First-principles data

FeB-type hafnium monosilicide, (100) facet, 17.2 Å slab / r2SCAN+rVV10 (remark: doubtful: it includes the strain energy of another functional's geometry) / surface formation energy 2.8 J/m²